Calculated properties

## (11-20)-oriented MoW3C4 surface [P-6m2], 5.8 Å slab
PBEsol results
DOS within ~0.2 eV of EF: 0.577 states/eV per atom

## Zn6Au2Pd [C2/m]
HSE06 results
DOS within ~0.2 eV of EF: 0.172 states/eV per atom

## CaAuAgIn [F-43m]
r2SCAN results
DOS within ~0.2 eV of EF: 0.379 states/eV per atom
average electron speed at the Fermi level: 9.138 10⁵ m/s

## Cr2Mn, (0001) film, about 12 Å thick ({111} on the underlying cubic axes), with W for the outermost Cr
PBEsol results
DOS within ~0.2 eV of EF: 1.136 states/eV per atom
spin polarization near the Fermi level: 23.08 %
largest on-site spin moment: 0.870 μB

## Y2RuNi [P4/mmm]
HSE06 results
remark: doubtful
DOS within ~0.2 eV of EF: 0.344 states/eV per atom
average electron speed at the Fermi level: 4.584 10⁵ m/s

## RuCuO4, (010) film, about 9 Å thick ({100} on the underlying tetragonal axes), with N for the outermost O
LDA results
DOS within ~0.2 eV of EF: 0.330 states/eV per atom

## (100)-oriented AgLaMgSi2 surface [I-4m2], 6.4 Å slab
LDA results
remark: doubtful
DOS within ~0.2 eV of EF: 0.621 states/eV per atom

## Ta4NbW [P4/mmm]
OFR2 results
DOS within ~0.2 eV of EF: 1.147 states/eV per atom

## lithium, (0001) slab, about 15 Å thick, with silver in place of the outermost lithium
r2SCAN results
DOS within ~0.2 eV of EF: 0.356 states/eV per atom

## PtRh2Fe [I-4m2]
PBEsol results
DOS within ~0.2 eV of EF: 1.168 states/eV per atom
average electron speed at the Fermi level: 2.760 10⁵ m/s
spin polarization near the Fermi level: 0.08 %
largest on-site spin moment: 2.921 μB

## TiMo2 [I4/mmm]
OFR2 results
DOS within ~0.2 eV of EF: 0.817 states/eV per atom
average electron speed at the Fermi level: 4.666 10⁵ m/s

## CuMoZr2, (110) slab, about 7 Å thick, with gold in place of the outermost copper
PBEsol results
DOS within ~0.2 eV of EF: 1.068 states/eV per atom

## (10-10)-oriented GaCu2PdSc4 surface [R-3m], 4.0 Å slab
HSE06 results
DOS within ~0.2 eV of EF: 0.703 states/eV per atom

## (10-10)-oriented PbCdCa surface [P-62m], 6.7 Å slab
PBEsol results
remark: doubtful
DOS within ~0.2 eV of EF: 0.679 states/eV per atom

## SnNi2Sb [P-6m2]
r2SCAN+rVV10 results
DOS within ~0.2 eV of EF: 0.470 states/eV per atom
average electron speed at the Fermi level: 6.860 10⁵ m/s

## (11-20)-oriented Zn3Rh4Mg surface [R-3m], 6.4 Å slab
N12 results
DOS within ~0.2 eV of EF: 0.936 states/eV per atom

## RuNb2 [P-3m1]
MS1 results
DOS within ~0.2 eV of EF: 0.425 states/eV per atom

## (10-11)-oriented GaAg2Ca4 surface [R-3m], 4.4 Å slab
PBEsol results
DOS within ~0.2 eV of EF: 0.902 states/eV per atom

## (001)-oriented Ti2Zr2HfN5 surface [Immm], 15.6 Å slab
r2SCAN results
remark: doubtful
DOS within ~0.2 eV of EF: 0.439 states/eV per atom

## (11-20)-oriented Ge6SiC surface [R3m], 5.7 Å slab
r2SCAN results
DOS within ~0.2 eV of EF: 0.267 states/eV per atom

## (11-20)-oriented InNi2PdSb surface [P3m1], 6.3 Å slab
HSE12s results
DOS within ~0.2 eV of EF: 0.405 states/eV per atom

## (001)-oriented InPd2 surface [Pnma], 12.4 Å slab
HSE12s results
DOS within ~0.2 eV of EF: 0.249 states/eV per atom

## Sc2NiAl4Si2, (001) film, about 9 Å thick (on the ordered crystal's own axes), with Mg for the outermost Sc
TM results
remark: doubtful
DOS within ~0.2 eV of EF: 0.279 states/eV per atom

## (110)-oriented Bi2Sn2Au3 surface [C2/m], 12.1 Å slab
HSE06 results
DOS within ~0.2 eV of EF: 0.367 states/eV per atom